Calculated properties

1. orthorhombic Rb₄LiCuAl₂P₄ (No. 25): r2SCAN+rVV10 magnetic moment 0.00 μB per atom
2. cubic Y₄As₃Se (No. 221): r2SCAN magnetic moment 0.00 μB per atom
3. rhombohedral potassium tantalum nitride KTaN₂ (No. 146): r2SCAN magnetic moment 0.00 μB per atom
4. monoclinic indium monoselenide (No. 12): r2SCAN+rVV10 magnetic moment 0.00 μB per atom
5. orthorhombic tantalum tungsten molybdenum nitride TaW₃Mo₁₆N₁₀ (No. 44): r2SCAN magnetic moment 0.00 μB per atom
6. monoclinic zinc metasilicate pyroxene: r2SCAN+rVV10 magnetic moment 0.00 μB per atom
7. monoclinic Ga₂SiO₅ (No. 12): HSE06 magnetic moment 0.00 μB per atom
8. tetragonal scandium titanium silicide ScTiSi (No. 129): r2SCAN (remark: the magnetic order is undecided) magnetic moment 0.17 μB per atom